First-principles data

At the HSE level, BaBeSiO2F4 [P21/m] shows a theoretical smallest direct gap of 7.41 eV. At the HSE level, fluorosulfuryl azide [Cc, no. 9] shows a theoretical smallest direct gap of 6.13 eV. At the HSE level, Bi<sub>3</sub>SbS<sub>6</sub> [Pmc2<sub>1</sub>, no. 26] shows a theoretical smallest direct gap of 1.87 eV. According to HSE, BaSiO3 [P63/mmc] has a theoretical smallest direct gap of 6.98 eV and a theoretical band gap with SOC of 6.73 eV. According to r²SCAN, PdHfS2 [P3m1] has a theoretical smallest direct gap of 1.08 eV. At the HSE level, LiBe2InTe4 [Pc] shows a theoretical smallest direct gap of 2.12 eV, a density of 4.99 g/cm^3 and a ΔE vs. competing phases of 28 meV per atom. According to HSE, Sr<sub>3</sub>PbGa<sub>8</sub>S<sub>16</sub> [Fddd, no. 70] has a theoretical smallest direct gap of 4.09 eV and a theoretical band gap with SOC of 3.56 eV. According to HSE, TaRhGe [F-43m, no. 216] has a theoretical smallest direct gap of 2.25 eV. At the HSE level, Te<sub>7</sub>O<sub>6</sub>F<sub>30</sub> [P-1, no. 2] shows a theoretical smallest direct gap of 4.78 eV. At the HSE level, CuV2O6 [C2/c] shows a theoretical smallest direct gap of 3.61 eV, a density of 3.74 g/cm^3 and a ΔE vs. competing phases of 13 meV per atom. According to HSE, (C2H6)(S12) [R-3m] has a theoretical smallest direct gap of 3.47 eV. According to HSE, RaSiSe<sub>3</sub> [Pnma, no. 62] has a theoretical smallest direct gap of 3.02 eV and a theoretical band gap with SOC of 2.95 eV. At the HSE level, CsGa<sub>3</sub>Te<sub>4</sub> [Cmmm, no. 65] shows a theoretical smallest direct gap of 1.60 eV. According to HSE, EuAg12Cd5Sn5SiTe12Se12 [C2] has a theoretical smallest direct gap of 0.65 eV. According to HSE, Na2WO4 [Fd-3m] has a theoretical smallest direct gap of 6.75 eV. According to HSE, BaHfSe<sub>3</sub> [Cmcm, no. 63] has a theoretical smallest direct gap of 1.34 eV and a theoretical band gap with SOC of 0.83 eV. At the HSE level, GeTeSe [I2<sub>1</sub>2<sub>1</sub>2<sub>1</sub>, no. 24] shows a theoretical smallest direct gap of 1.45 eV and a theoretical band gap with SOC of 1.14 eV. At the HSE level, Si<sub>6</sub>O<sub>11</sub>S<sub>2</sub> [C2, no. 5] shows a theoretical smallest direct gap of 3.29 eV. According to HSE, In<sub>2</sub>Ga<sub>7</sub>AlAs<sub>10</sub> [P1, no. 1] has a theoretical smallest direct gap of 1.33 eV and a theoretical band gap with SOC of 1.21 eV. According to HSE, In<sub>4</sub>As<sub>3</sub>P [P-43m, no. 215] has a theoretical smallest direct gap of 0.66 eV and a theoretical band gap with SOC of 0.55 eV. At the HSE level, AgCuScInO<sub>4</sub> [P3m1, no. 156] (NSP calculation) shows a theoretical smallest direct gap of 2.78 eV and a density of 5.95 g/cm^3. As measured, Sr3Ti2O7 (I4/mmm) has a band gap of 3.2 eV (layered perovskite). At the HSE level, Ruddlesden–Popper Sr<sub>3</sub>Ti<sub>2</sub>O<sub>7</sub> shows a theoretical smallest direct gap of 3.76 eV, a theoretical band gap with SOC of 3.47 eV, a density of 5.09 g/cm^3 and a ΔE vs. competing phases of -2 meV per atom. At the HSE06+D3 level, ZnBe3Te4 [I-42m] shows a theoretical smallest direct gap of 2.60 eV, a theoretical band gap with SOC of 2.29 eV, a density of 5.51 g/cm^3 and a ΔE vs. competing phases of 14 meV per atom. At the HSE level, Ca<sub>6</sub>GeO<sub>8</sub> [Fm-3m, no. 225] shows a theoretical smallest direct gap of 4.38 eV.